DFT-LDA run on AlAs6Ga6Sb (#160), neutral gallium interstitial (Ga(i)), 42-atom cell, from the pure elements (remark: doubtful: it includes the strain energy of another functional's geometry) finished: formation energy = 2.0 eV
HSE06 hybrid DFT run on CuNb2O6 (#2) (remark: not the ground state) finished: largest spin moment on one atom = 0.774 μB
DFT (PBEsol) run on MnN3SrZr, slab cut parallel to the (110) plane, about 9 Å thick (on the ordered crystal's own axes) finished: lattice constant a = 7.498 Å, lattice constant b = 7.899 Å, mean distance to the nearest neighbour = 2.003 Å, height between the outermost atoms = 8.702 Å
HSE06 hybrid DFT run on (0001) AcAt3 surface (#176), 9.8 Å film finished: surface energy = 0.2 J/m2
r2SCAN meta-GGA run on C40 TiSi2 (P6222), (11-20) surface, 3.9 Å film finished: mean distance to the nearest neighbour = 2.493 Å, distance between the film's outermost nuclei = 2.439 Å, shortest distance between two atoms = 2.416 Å
r2SCAN meta-GGA run on Ta5Mo4Pt (P4/mmm), (101) surface, 9.5 Å film finished: surface energy = 3.2 J/m2
r2SCAN meta-GGA run on Ba4SbTe2Br (I4/mmm), neutral Te-on-Sb antisite, 40-atom cell finished: mean outward shift of the defect site's first shell of neighbours = 0.073 Å, largest shift of a host atom = 0.076 Å
DFT (PBEsol) run on IrPt4Pd3 (C2/m), neutral Pd-on-Ir antisite, 32-atom cell, from the pure elements finished: formation energy = -0.4 eV
TM run on Au3BiInSn (#146), neutral hydrogen interstitial defect (H(i)), 24-atom cell finished: density of states within about 0.4 eV of the Fermi level = 0.403 states/eV per atom
DFT (PBEsol) run on (100) AgCaS3Y surface (#11), 7.3 Å film finished: ionization energy = 5.2 eV
DD-r²SCANH run on C2LiLuO6 (#148), substitutional mercury on the lithium site (Hg(Li)), 1 in 4 finished: computed gap between filled and empty levels = 3.122 eV, net spin moment of the cell = 1 μB, largest spin moment on one atom = 0.517 μB
r2SCAN meta-GGA run on Al3Hf3PdRh2 (#157), neutral aluminum antisite on the rhodium site (Al(Rh)), 27-atom cell finished: density of states within about 0.4 eV of the Fermi level = 0.387 states/eV per atom
MACE-MPA-0 (machine-learned potential) run on AgAu3Ga2Ti2 (#99) finished: volume = 17 Å³/atom
HSE06 hybrid DFT run on (10-10) H6HfK2 surface (#189), 16.3 Å film finished: computed smallest direct gap = 4.009 eV
r²SCAN+SOC run on Al3Nb4 (#65), substitutional tin on the aluminum site (Sn(Al)), 1 in 12 finished: density of states within about 0.4 eV of the Fermi level = 0.763 states/eV per atom
HSE06 hybrid DFT run on (10-10) Al6FeGe2 surface (#189), 17.5 Å film finished: computed band gap = 0.0 eV
r²SCAN+D3(BJ) run on AsSc3Te3 (#11), neutral arsenic vacancy (V(As)), 28-atom cell, from the pure elements finished: formation energy = 4.1 eV
HSE03 run on Ag3PTe4 (Pmn21), (100) surface, 13.0 Å film finished: electron affinity = 3.6 eV
DFT (PBEsol) run on (010) HfN2Zr3 surface (#38), 7.6 Å film finished: work function = 3.4 eV
vdW-DF-cx run on MnZn4Zr (#216), neutral oxygen interstitial defect (O(i)), 24-atom cell finished: density of states within about 0.4 eV of the Fermi level = 0.523 states/eV per atom, spin polarisation near the Fermi level = -29.70 %, net spin moment of the cell = 5.968 μB, largest spin moment on one atom = 2.645 μB
HSE06 hybrid DFT run on (100) BaF4H2O2Te surface (#31), 12.3 Å film finished: distance between the film's outermost nuclei = 11.96 Å, shortest distance between two atoms = 0.961 Å
rVV10 run on BiSBr (P21/m), sheet, 3 layers finished: mean electron effective mass = 0.23 m_e
r²SCAN+rVV10 run on AuRh3Y2 (#166), substitutional nickel on the gold site (Ni(Au)), 1 in 4 finished: density of states within about 0.4 eV of the Fermi level = 0.724 states/eV per atom
DFT-LDA run on CrCuPt6 (#225) finished: density of states within about 0.4 eV of the Fermi level = 1.130 states/eV per atom, spin polarisation near the Fermi level = 19.41 %, largest spin moment on one atom = 2.440 μB